crystal, symmetry, case, functional, remark, V/N [Å³ per atom]
NaGaAs, C2/m, at 6 GPa, PBEsol, -, 20
GdYIr3Ga, R3m, -, r²SCAN, -, 18
Ru2VSi, Fm-3m, at 10 GPa, LAK, not the ground state, 13
NiNb3, Pm-3n, -, r²SCAN, -, 16
Ti2Zr4O3, C2/m, -, AM05, -, 15
VTaN2, Cmc21, -, r²SCAN, -, 10
CoMo2B2, Immm, +0.5% biaxial strain in the (001) plane, PET-OMAD-S (machine-learned potential), -, 10
Zn2Cd2MgSr, P-3m1, -, AM05, -, 22